Simulation summary

* ScBeSi (P6₃/mmc), spin-orbit: if heavy: r2SCAN meta-GGA ρ(300 K) for 8 nm × 8 nm wire (r2SCAN, SOC-corrected where applicable) 25.5 μΩ-cm
* Pd2ZnAl (Fm-3m), spin-orbit: if heavy: r2SCAN meta-GGA ρ(300 K) for 8 nm × 8 nm wire (r2SCAN, SOC-corrected where applicable) 18.0 μΩ-cm